DFT results

Task: estimate the DFT-r2SCAN result for orthorhombic Ba$_{2}$Fe$_{4}$AsP$_{3}$ (space group Amm2).
Answer: lowest magnon velocity 25 km/s

Task: estimate the r2SCAN with spin–orbit coupling result for tetragonal LaCoCuGa$_{2}$ (space group P4/nmm).
Answer: magnetocrystalline anisotropy constant -0.19 MJ/m³ and E$_{MCA}$ -0.10 meV per magnetic atom

Q: What does r2SCAN+rVV10 with HSE06 band edges give for O vacancy in SbAsO4 (space group P21/m) (site 4f at 0.18 0.56 0.22, in the growth that favours it most) (remark: further charges may be stable)?
A: The formation energy for E$_{F}$ in the middle of the band gap is 0.40 eV.

Q: What does DFT-r2SCAN give for Sc2Si3 (space group Fdd2)?
A: The Sc a-axis RMS displacement at 298 K is 0.071 angstrom, the u$_{rms}$(Sc) along b at 298 K is 0.075 angstrom, the root-mean-square displacement of scandium along the c axis at 298 K is 0.072 angstrom, the Si a-axis RMS displacement at 298 K is 0.080 angstrom, the u$_{rms}$(Si) along b at 298 K is 0.079 angstrom and the root-mean-square displacement of silicon along the c axis at 298 K is 0.084 angstrom.

Task: estimate the DFT-r2SCAN result for triclinic Cu$_{2}$InAlSe$_{2}$S$_{2}$ (space group P1).
Answer: m* (hole polaron) 0.92 m_e

Q: What does r2SCAN with spin–orbit coupling give for p-type transport in cuspidine-type La$_{4}$Ga$_{2}$O$_{9}$ (remark: The holes are so heavy that they may hop rather than move in bands, which the calculation assumes)?
A: The maximum power factor per unit relaxation time (PF/τ) at room temperature is 3.6 ×10¹⁰ W/(m K² s), the maximum power factor per unit relaxation time (PF/τ) at 600 K is 4.3 ×10¹⁰ W/(m K² s) and the maximum power factor per unit relaxation time (PF/τ) at 900 K is 4.1 ×10¹⁰ W/(m K² s).

Task: estimate the DFT-r2SCAN result for tetragonal ZrIr$_{2}$Zn (space group P4/mmm).
Answer: EFG V$_{zz}$ (Ir) -21.1 ×10²¹ V/m² and quadrupole asymmetry parameter for iridium 0.00

Q: What does r2SCAN+rVV10 with HSE06 band edges give for Si$_{3}$Ge (210) (P$\bar{4}$m2) [diamond structure (310)]/FeSe$_{2}$ (101) (Pnnm)?
A: The valence band offset E$_{v}$(film) − E$_{v}$(substrate) is 0.19 eV and the conduction band offset E$_{c}$(film) − E$_{c}$(substrate) is -0.54 eV.

Task: estimate the r2SCAN with HSE06 band edges result for a cesium monovacancy in monoclinic Cs$_{2}$I$_{4}$O$_{11}$ (space group P2$_{1}$/c) (at (0.12, 0.25, 0.06) on a 4e lattice site).
Answer: zero-phonon line (ZPL) for electron capture at q = 0 3.35 eV, relaxation energy for electron capture in charge state 0 1.54 eV, mean phonon energy ħω for electron capture at q = 0 45 meV, lower limit on the Huang–Rhys factor for electron capture by a center of charge 0 34.5, classical CC-diagram barrier to nonradiative electron trapping by a defect of charge 0 0.53 eV and emission peak energy for radiative electron capture in charge state 0 1.80 eV

Task: estimate the r2SCAN with spin–orbit coupling result for cubic Tl$_{2}$MnCl$_{6}$ (space group Fm$\bar{3}$m).
Answer: m$_{orb}$(Mn) for M ∥ c 0.003 μ_B and orbital moment μ$_{L}$ of Mn for spins parallel to the a axis 0.003 μ_B

Task: estimate the r2SCAN with spin–orbit coupling result for YCo2 (space group P6/mmm).
Answer: magnetocrystalline anisotropy constant -0.55 MJ/m³ and E$_{MCA}$ -0.090 meV per magnetic atom

Task: estimate the r2SCAN with spin–orbit coupling result for hexagonal Ti$_{3}$FePd$_{2}$Al$_{3}$ (space group P$\bar{6}$2m).
Answer: m$_{orb}$(Fe) for M ∥ c 0.014 μ_B and orbital moment μ$_{L}$ of Fe for spins parallel to the a axis 0.019 μ_B